Calculated properties

With rev-vdW-DF2, we obtain for dissociation of adsorbed SiH$_{3}$Cl into adsorbed SiH$_{3}$ and adsorbed Cl on Ni-terminated δ-Ni$_{2}$Si(100), axes ordered b < a < c, at a PF$_{3}$ precoverage of 2.9 nm⁻² (simulation cell of 1.05 nm² in the surface plane) (remark: the barrier may be too high, as the path starts above the reactants' lowest state; the layer rearranges into a higher form than its reference, and a lower one may exist) a Si-Cl separation at the saddle point for the dissociating bond of 2.81 angstrom, an absolute value of the transition-state imaginary frequency, frozen slab of 115 cm⁻¹, a net Bader charge on the adsorbate in the activated complex of -0.31 e and a zero-point energy correction to the forward activation energy of -0.02 eV.
With transition-state theory on RPBE with PBEsol's prefactor, we obtain for a single Al adatom at an A step (with a square microfacet) of Hf(0001) (remark: the same calculation in r2SCAN+rVV10 missed its lab check on barriers; the slab's magnetism may be an artefact) an edge-diffusion jump rate per path along the base of the step at 25 °C of 1500 s⁻¹, an edge-diffusion jump rate per path along the base of the step at 100 °C of 130000 s⁻¹, an edge-diffusion jump rate per path along the base of the step at 250 °C of 2e+07 s⁻¹ and an edge-diffusion jump rate per path along the base of the step at 400 °C of 3.4e+08 s⁻¹.
With PBEsol on r2SCAN geometries, we obtain for Hf in solid solution in ZrB$_{2}$ in #191 (Δμ$_{i}$ ≤ 0 and vacancy E$_{f}$ ≥ 0 as the only bounds on the rich limits, no limits from other compounds) (remark: the same calculation in r2SCAN missed its lab check; may not be converged with the cell's size; this route is in doubt) a Q (V_Zr mechanism, equilibrium, Zr-rich, from the most stable site) of 12.01 eV and a B-rich equilibrium activation enthalpy of diffusion via V_Zr, with its most stable site as the zero of energy of 8.77 eV.
Calculations on the gas-phase protolysis Ti(CH$_{3}$CH(CH$_{3}$)O)4 + HI → Ti(CH$_{3}$CH(CH$_{3}$)O)3I + CH$_{3}$CH(CH$_{3}$)OH with PBE0-D3(BJ)//ωB97X-D3(BJ) (remark: the same calculation in ωB97M-V missed its lab check on activation energies; the saddle lies below the separated products) yield a ΔH‡ (298 K, singlet path, vs. separated reactants) of -38.5 kJ/mol.
With rev-vdW-DF2, we obtain for the reaction Al(C2H5)Cl* → Al(C2H5)* + Cl* on Al/Cu-terminated η2-CuAl(001) (axes b < c < a) (remark: this method missed its lab check) a forward barrier E$_{a}$,fwd, referenced to the adsorbed reactant of 0.52 eV.
Calculations on an ordered monolayer of C6H6O (R-OH → RO* + ½ H2, R = phenyl) on bare Au(111) surface (coverage 3.92 molecules nm⁻², 2 per surface cell) with optB88-vdW on rev-vdW-DF2 geometries (remark: this kind of calculation missed its lab check; such changes were mostly too negative; noisy by about 0.05 eV; without the herringbone reconstruction) yield a WF shift vs. uncoated substrate of -0.58 eV.
With r2SCAN on r2SCAN+rVV10 geometries, we obtain for intact adsorbed GaMe3 on bare monoclinic HfO2(001) (coverage 0.95 per nm²) (remark: the surface is metastable, as it has a lower form) a vacuum level with the adsorbate relative to that of the adsorbate-free surface of -0.28 eV.
With optB88-vdW on rev-vdW-DF2 geometries, we obtain for an ordered monolayer of the carboxylic acid C7H5F9O2 (R-COOH → RCOO* + H*, R = 1H,1H,2H,2H-perfluorohexyl, H* on a surface anion) on wurtzite ZnO, clean (10-10) surface (coverage 1.99 molecules nm⁻², 1 per surface cell) (remark: not checked against measurements) a reaction energy per molecule relative to the uncoated surface and gas-phase molecules (negative = favorable) of -3.36 eV.
Calculations on an O atom (bonded to 4 Hf at 2.06 to 2.65 Å; 2.5 Å from the defect's centre; 5.2 Å into the amorphous HfO2 from the interface) at interstitial H (charge +1; 4.0 Å into the amorphous HfO2 from the interface) in a stack of a-HfO$_{2}$/a-SiO$_{2}$ stack with DFT-HSE06 (remark: one small model of the interface; includes a wider rearrangement of the stack) yield a net charge on O from ground-state IAO population analysis of -0.83 e.
With HSE06 on r2SCAN geometries, we obtain for a Ga atom (bonded to 4 O; 3.30 Å from the defect) at interstitial H (charge +1; as a hydroxyl; nearest metals Ga at 2.4 Å, Ga at 2.7 Å, Ga at 3.1 Å, Ga at 3.3 Å and Ga at 3.3 Å) in amorphous Ga$_{2}$O$_{3}$ (remark: such values missed their lab check; a learned potential made the glass) a ⁷¹Ga quadrupolar coupling constant C_Q of 37.0 MHz.
Calculations on the reaction La(acnac)2* + Cl* → La vacancy + LaCl(acnac)2(g) (acnac = 4-iminopent-2-en-2-olate) at a top La atom (originally bonded to 8 Cl) on LaCl$_{3}$(10-10) slab (lateral cell area of 1.96 nm²) with RPBE//r2SCAN+rVV10 (remark: not checked against measurements) yield a ΔE$_{des}$ of the etch product of 0.98 eV.
With rev-vdW-DF2, we obtain for an out-of-plane pair of neighboring C_Se substitutions in unsupported monolayer 2H-WSe$_{2}$ (remark: not checked against measurements) an E$_{b}$ (neutral pair from neutral constituents, isolated defects minus complex) of 0.09 eV.